Simulation summary

* Al2O3: the α-Al2O3(0001) surface with 2 F, 2 O and 2 H added, structure 77cd16: PBEsol energy from the start -2.55 eV
* β-Li3TaO4 in C2/c: r²SCAN+rVV10 net moment 0.0 μB per atom
* KNaLaTaO₅ in P4/nmm, No. 129: r²SCAN volume 15 Å³ per atom
* Ga₂O₃ with Mg impurities at 10^15 cm⁻³, grown at 800 °C under conditions corresponding to 1 on a scale from anion-poor (0) to anion-rich (1): HSE with 33% exact exchange acceptor level 1.25 eV
* InBr₂F in C2/m, No. 12: r²SCAN+rVV10 density 4.33 g/cm³, energy above competing phases 51 meV/atom, cohesive energy 3.19 eV/atom
* GaAlSe₂ in R3m, No. 160: HSE06+D3 energy of formation -0.7 eV per atom
* HS–Si(O)–CH2–Si(O)–NH2 dimers at +0.5% strain: PBE strain and crowding energy 1.94 eV per dimer
* PbOF in C2/c, No. 15: DD-r²SCANH with spin-orbit coupling theoretical band gap 2.3 eV
* V₅Si₂ in I4/mcm, No. 140, no spin: r²SCAN energy of formation -0.3 eV per atom
* 1T-TiTe₂ in P3̄m1, No. 164: r²SCAN+D4 energy of formation -0.8 eV per atom [measured: formation enthalpy = -0.736 eV/atom]
* Mg4Rh3PtGa in Amm2: r²SCAN net moment 0.0 μB per atom
* TiN/HfO₂/SiO₂ (t_HfO₂ = 2.9 nm, t_SiO₂ = 0.4 nm, cap plane: 1 Al + 1 Y, contact plane: 1 Pt): drift-diffusion with the PBEsol/HSE06 barrier threshold voltage 0.0975 V, channel charge 10.1 10¹²/cm²